DFT (PBEsol) predicts that tetragonal Nb5CrMn4 in P4/mmm (-1.5% biaxial strain parallel to (001)) has a calculated band-gap energy of 0.0 eV. DFT-LDA gives hexagonal lanthanum oxysulfide (+4.5% biaxial strain parallel to (0001)) a calculated band-gap energy of 2.9 eV. PBEsol+DMFT predicts that Ag3CuBr8 in R-3m has a calculated band-gap energy of 0.0 eV. r2SCAN meta-GGA gives In3AlAs4 in Cm a calculated band-gap energy of 0.6 eV. TASK gives trigonal CsLaPbF6 in P3 (P3 ordering, 60% unlike pairs) a calculated band-gap energy of 7.0 eV. optPBE-vdW predicts that tetragonal CuAuInAlTe4 in I-4 has a calculated band-gap energy of 0.0 eV. HSE06+D3 gives triclinic AlBrI2 in P-1 a calculated band-gap energy of 4.2 eV. N12 predicts that orthorhombic Zr3TiSe8 in Immm has a calculated band-gap energy of 0.0 eV.